Calculated properties

Crystal & Theory & Shortest Al-Ir distance (adsorbate Al, surface Ir) [Å] & Shortest aluminum-aluminum bond from adsorbate to surface [Å] & Shortest F-Al distance (adsorbate F, surface Al) [Å] & Internal Al-Cl bond length of the adsorbate [Å] & Internal Al-F bond length of the adsorbate [Å] \\
\hline
AlClF₂/IrAl(110) with mixed Al/Ir termination & rev-vdW-DF2 & 2.46 & 2.85 & 1.91 & 2.10 & 1.81 \\